PBE+D3(BJ) run on trigonal SbAlSe3 in P3m1, no. 156, neutral vacancy on the Al sublattice, 35-atom cell finished: mean outward shift of the defect site's first shell of neighbours = -0.043 Å, largest shift of a host atom = 0.201 Å